Calculated properties

bond-order (force field) predicts that wurtzite GaAs (P63mc) (-1.5% biaxial strain in the (11-20) plane) has an energy relative to the unstrained cell of 4.711 meV/atom and a mean in-plane stress, positive in tension of -2.234 GPa.
PET-MAD-S 1.6 (machine-learned potential) predicts that tetragonal V₂Sn (No. 139) ((001) in-plane biaxial strain of +3%) has an energy relative to the unstrained cell of 19.62 meV/atom and a mean in-plane stress, positive in tension of 6.220 GPa.
MACE-MPA-0 (machine-learned potential) predicts that NaB6C (Amm2) (+3% biaxial strain in the (001) plane) has an energy relative to the unstrained cell of 17.96 meV/atom and a mean in-plane stress, positive in tension of 11.48 GPa.
DFT (PBEsol) gives monoclinic SrPb₂SnTe₃S (No. 6) (uniaxial strain ∥ [100]: +2%, transverse dimensions constant) an energy relative to the unstrained cell of 2.454 meV/atom and a uniaxial stress, positive in tension of 1.226 GPa.
PET-OMAD-S (machine-learned potential) gives Ni5GaP (P4/mmm) (+2% biaxial strain in the (100) plane) an energy relative to the unstrained cell of 7.102 meV/atom and a mean in-plane stress, positive in tension of 4.873 GPa.
PET-OMat-S (machine-learned potential) gives orthorhombic Ti₃Ag₃Au (No. 65) ((010) in-plane biaxial strain of -2.4%) an energy relative to the unstrained cell of 9.856 meV/atom and a mean in-plane stress, positive in tension of -3.579 GPa.
r2SCAN meta-GGA gives Zr3NiO (Cmcm) (+1.5% biaxial strain in the (010) plane) an energy relative to the unstrained cell of 6.513 meV/atom and a mean in-plane stress, positive in tension of 4.271 GPa.
PET-OMat-S (machine-learned potential) predicts that Pb2Ti4O9F2 (C2/m) (-1% biaxial strain in the (010) plane) has an energy relative to the unstrained cell of 1.345 meV/atom and a mean in-plane stress, positive in tension of -1.682 GPa.
r2SCAN meta-GGA gives hexagonal CaAuSb (No. 186) ((101̄0) in-plane biaxial strain of +0.8%) an energy relative to the unstrained cell of 0.773 meV/atom and a mean in-plane stress, positive in tension of 0.647 GPa.
r2SCAN meta-GGA predicts that orthorhombic InGaPSb (No. 17) ((001) in-plane biaxial strain of +3%) has an energy relative to the unstrained cell of 12.40 meV/atom and a mean in-plane stress, positive in tension of 2.407 GPa.
DFT (PBEsol) gives BaFe4O7 (P63/m) (+0.75% uniaxial strain along [1-100]) (remark: not the ground state; doubtful) an energy relative to the unstrained cell of 0.260 meV/atom and a uniaxial stress, positive in tension of 0.891 GPa.
PET-OMat-S (machine-learned potential) predicts that tetragonal MoNi₅Al₄ (No. 123) ((001) in-plane biaxial strain of +1.5%) has an energy relative to the unstrained cell of 1.878 meV/atom and a mean in-plane stress, positive in tension of 1.645 GPa.
EAM (force field) predicts that delta-Pd₂Al₃ ([0001]–[112̄0] shear strain: +2.25%) has an energy relative to the unstrained cell of -0.393 meV/atom and a shear stress of -0.305 GPa.
PET-OMat-S (machine-learned potential) predicts that tetragonal Nb₂CoIrNi₈ (No. 115) (uniaxial strain ε = -1.6% along [100]) has an energy relative to the unstrained cell of 2.910 meV/atom and a uniaxial stress, positive in tension of -4.890 GPa.
PET-OMat-S (machine-learned potential) predicts that Rb2KAg3Sb2 (R-3m) (+2% biaxial strain in the (10-10) plane) has an energy relative to the unstrained cell of 1.641 meV/atom and a mean in-plane stress, positive in tension of 0.373 GPa.
r2SCAN meta-GGA gives monoclinic LuBiO₄ (No. 14) (uniaxial strain ε = +1% along [001]) an energy relative to the unstrained cell of 0.772 meV/atom and a uniaxial stress, positive in tension of 1.873 GPa.